DFT results

Compound	System	Theory	Remark	Result
5-layer stack of MoS2 in AbA BcB CbC BcB CaC stacking	atomic planes listed from the bottom, A/B/C for anions and a/b/c for cations	rev-vdW-DF2	not checked against measurements	site-averaged electrostatic potential difference φ_2 − φ_1 (layers indexed bottom to top) -53.0 mV; site-averaged electrostatic potential difference φ_3 − φ_2 (layers indexed bottom to top) -1.5 mV; site-averaged electrostatic potential difference φ_4 − φ_3 (layers indexed bottom to top) 0.2 mV; site-averaged electrostatic potential difference φ_5 − φ_4 (layers indexed bottom to top) -69.8 mV
a 5-layer stack of WSe2 in AbA CaC AbA CaC AbA stacking	sites lettered from the bottom, anions in capitals	HSE06 on r²SCAN+rVV10 geometries	not checked against measurements	site-averaged electrostatic potential difference φ_2 − φ_1 (layers indexed bottom to top) 51.2 mV; site-averaged electrostatic potential difference φ_3 − φ_2 (layers indexed bottom to top) -43.7 mV; site-averaged electrostatic potential difference φ_4 − φ_3 (layers indexed bottom to top) 43.7 mV; site-averaged electrostatic potential difference φ_5 − φ_4 (layers indexed bottom to top) -51.2 mV
a 3-layer stack of WS2 in AbA CaC AcA stacking	sites lettered from the bottom, anions in capitals	LDA	not checked against measurements	site-averaged electrostatic potential difference φ_2 − φ_1 (layers indexed bottom to top) 89.8 mV; site-averaged electrostatic potential difference φ_3 − φ_2 (layers indexed bottom to top) -12.2 mV
5-layer stack of BN in Ab Bc Ca Ac Cb stacking	atomic planes listed from the bottom, A/B/C for anions and a/b/c for cations	r²SCAN+rVV10	not checked against measurements	site-averaged electrostatic potential difference φ_2 − φ_1 (layers indexed bottom to top) 143.1 mV; interlayer charge transfer (electrons moving from layer 1 up to layer 2) -3.27 ×10¹² cm⁻²; site-averaged electrostatic potential difference φ_3 − φ_2 (layers indexed bottom to top) 125.3 mV; interlayer charge transfer (electrons moving from layer 2 up to layer 3) -3.23 ×10¹² cm⁻²; site-averaged electrostatic potential difference φ_4 − φ_3 (layers indexed bottom to top) 2.8 mV; interlayer charge transfer (electrons moving from layer 3 up to layer 4) 0.02 ×10¹² cm⁻²